Calculated properties

compound; case; theory; remark; result
interstitial H near the interface of Si3N4 on GaN(1-100); 0.8 Å into the amorphous Si3N4 from interface 2, bonded to 1 N at charge +1, bonded to 1 Ga + 1 Si at charge -1; HISS; "one site in one model; one charge is only metastable; the same calculation in HSE06 missed its lab check"; energy of the +1/0 transition level relative to the valence-band edge of GaN 5.45 eV
O interstitial defect near the Al₂O₃–GaN(0001) interface; 0.1 Å into the amorphous Al2O3 from interface 2, the N face, (000-1), of GaN against Al2O3, bonded to 3 Al at charge 0, bonded to 3 Al at charge -2; HSE06 hybrid DFT; "one site in one model; a metastable level; includes a wider rearrangement of the stack; the defect moves or rebonds away from this site; not converged with the cell's size; its depth differs with its charge; this method missed its lab check"; "energy of the 0/-1 transition level relative to the valence-band edge of GaN 2.00 eV; conduction band minimum of GaN minus the (0/-1) charge transition level 1.21 eV; E(0/-1) − EV, with EV of amorphous Al₂O₃ 3.28 eV; trap level (0/-1) below EC of a-Al₂O₃ 2.16 eV; energy of the -1/-2 transition level relative to the valence-band edge of GaN 1.09 eV; conduction band minimum of GaN minus the (-1/-2) charge transition level 2.12 eV"